a-InGaZnO4 (cooling rate 3 K/ps), Ga atom (neighbours O at 1.81, 1.83, 1.86 and 1.97 Å; nearest metal Zn at 2.87 Å), defect-free, quenched sample 2 / r2SCAN ΔSCF (remark: not checked against measurements; a learned potential made the glass) / core-level Ga 2p binding-energy shift (relative to its element's mean in the defect-free film) -0.14 eV